Calculated properties

1. B1 rubidium fluoride, -2% biaxial strain in the (110) plane: DFT (PBEsol) CBM effective mass 0.47 m_e
2. RhSi (rhodium monosilicide) (No. 14), -1.5% biaxial strain in the (001) plane: DFT (PBE) density of electronic states g(E) within roughly 0.2 eV on either side of the Fermi level 0.104 states/eV per atom, average in-plane stress (tensile positive) -5.586 GPa
3. CsInCl3 (P63/mmc): r2SCAN meta-GGA density of electronic states g(E) within roughly 0.2 eV on either side of the Fermi level 0.817 states/eV per atom
4. Ti2NbAl5 (No. 25): revTPSS (remark: doubtful: it includes the strain energy of another functional's geometry) ΔHf -0.40 eV per atom
5. CdZnSSe (No. 25), +1.6% uniaxial strain along [001]: DFT (PBE) lattice constant a 4.050 Å, lattice constant b 4.097 Å, c-axis length 5.979 Å, density 4.834 g cm⁻³, avg. NN distance rNN 2.465 Å, min. Se–1NN distance 2.489 Å
6. rutile titanium(IV) oxide, +1.5% biaxial strain in the (100) plane: TPSS calculated direct band gap 1.934 eV; vs experimental value: unstrained TiO2 (rutile, P42/mnm): smallest direct gap 3.2 eV
7. TaNbW2C2N2 (No. 25), +1.5% biaxial strain in the (001) plane: r2SCAN meta-GGA density of electronic states g(E) within roughly 0.2 eV on either side of the Fermi level 0.085 states/eV per atom, average in-plane stress (tensile positive) 12.11 GPa
8. Ni8Ge3Si (No. 25): r2SCAN meta-GGA density of electronic states g(E) within roughly 0.4 eV on either side of the Fermi level 0.531 states/eV per atom
9. InCuH2O2 (No. 5), at 8 GPa: DFT (PBEsol) density of electronic states g(E) within roughly 0.2 eV on either side of the Fermi level 0.104 states/eV per atom
10. BaSrTi2O6 (BST 50/50) (No. 6), +0.8% biaxial strain in the (100) plane: MACE-MPA-0 (machine-learned potential) total energy per atom referenced to zero strain 0.870 meV/atom, average in-plane stress (tensile positive) 1.295 GPa
11. Co3NiGeSi3 (No. 146): MACE-MPA-0 (machine-learned potential) (remark: without LO-TO splitting) highest optical phonon frequency at Γ 386 cm⁻¹
12. Mg6GaSn (No. 123): DFT (PBE) ΔHf -0.11 eV per atom
13. SnSbF (No. 187), at 2 GPa: PBE+D3(BJ) relative volume change -2.755 %
14. GeSe (germanium(II) selenide), 2D form: PW91 valence band maximum below the vacuum level 4.75 eV
15. Al2B2N3Sb (Amm2), at 8 GPa: PET-OMAD-S (machine-learned potential) mean atomic volume 12.6 Å3/atom
16. μ-Nb7Co6, +3% biaxial strain in the (0001) plane: PET-MAD-S 1.6 (machine-learned potential) total energy per atom referenced to zero strain 25.11 meV/atom, average in-plane stress (tensile positive) 9.235 GPa